DFT results

| Formula | Theory | Remark | log10 of the reverse rate constant in s⁻¹ at 300 °C, per site at unit coverages |
|---|---|---|---|
| the reaction Mo(CH2CHCCH2)* → Mo* + CH2CHCCH2* on Mo(110) | harmonic transition-state theory on optB88-vdW//rev-vdW-DF2 | the same calculation in rev-vdW-DF2 missed its lab check on barriers | 7.0 |